gas-phase reaction WI → W + I by a collision-limit estimate on PBE0-D3(BJ) (remark: not checked against measurements; a ground state's spin is unsure) -> log10(k∞,max/s⁻¹) at 200 °C -16.2, log10(k∞,max/s⁻¹) at 300 °C -11.0, log10(k∞,max/s⁻¹) at 400 °C -7.2
gas-phase reaction IrBr4 → IrBr3 + Br by a collision-limit estimate on CCSD(T)//PBE0-D3(BJ) (remark: not checked against measurements; a ground state's spin is unsure; the program warned about an electronic state) -> log10(k∞,max/s⁻¹) at 200 °C -6.0, log10(k∞,max/s⁻¹) at 300 °C -2.0, log10(k∞,max/s⁻¹) at 400 °C 0.7